r²SCAN ΔSCF on r²SCAN+rVV10 geometries run on (101) surface of α-cristobalite SiO2 with a single-silanol density of 4.9 nm⁻², Sb atom (in C2H7NOSb; bonded to O and N, and to O of the surface) of the adsorbed product of the step O-Sb(NMe2)2* + H2O → O-Sb(NMe2)(OH)* + HNMe2 (earlier: Sb(NMe2)3 binds at O-H and loses NMe2 as HNMe2), surface concentration Γ = 0.61 nm⁻² (remark: its lab check passed, but had no case like this; its calibration, in a metal, may not carry over; the product may have lower forms; less sure, as electrons probably drifted into a level that the hole pulls down) finished: core-level Sb 3d5/2 binding energy (from the vacuum level of the adsorbate-free surface, calibrated to one measured line) = 536.56 eV